Calculated properties

We ran r2SCAN meta-GGA on rhombohedral K3AgCl4 (R3m) and found that its ε∞ is 2.54.